DFT results

triclinic GaTlSi₇Te₁₂ in P1 was studied in DFT-HSE06, where its net magnetic moment equals 0.00 μB/atom. Within DFT-r2SCAN, monoclinic ordered Mg₀.₂Zn₀.₈O in P2₁ is found to have a net magnetic moment of 0.00 μB/atom. cubic caesium perrhenate in F4̄3m was studied in PBE0, where its net magnetic moment equals 0.00 μB/atom. hexagonal RuRe₁₄W in P6̄m2 was studied in DFT-r2SCAN, where its net magnetic moment equals 0.00 μB/atom. Within DFT-r2SCAN, tetragonal AlIn₂CuLi₂Te₆ in I4̄2d is found to have a net magnetic moment of 0.00 μB/atom. Within DFT-r2SCAN, cubic MgY₃N in Pm3̄m is found to have a net magnetic moment of 0.00 μB/atom. Mg3SiB4 in P-6m2 was studied in DFT-r2SCAN, where its net magnetic moment equals 0.00 μB/atom. Within DFT-PBEsol, hexagonal HfMgO₂ in P6₃/mmc is found to have a net magnetic moment of 0.00 μB/atom. K6MgCl8 in Fm-3m was studied in DFT-r2SCAN, where its net magnetic moment equals 0.00 μB/atom. Within DFT-r2SCAN, orthorhombic ordered Hf₀.₅Ti₀.₅B in Pmc2₁ is found to have a net magnetic moment of 0.00 μB/atom. Within HSE06+D3, ZnN2O2F4 in C2/m is found to have a net magnetic moment of 0.00 μB/atom. Pd3Si2 in Cmcm was studied in DFT-r2SCAN, where its net magnetic moment equals 0.00 μB/atom.